Simulation summary

Hf replacing Y complexed with interstitial O in bixbyite Y2O3 (charge -2, C1 symmetry) was studied in RPBE at r2SCAN's lattice, where its O-Hf bond distance at the defect site equals 2.080 Å.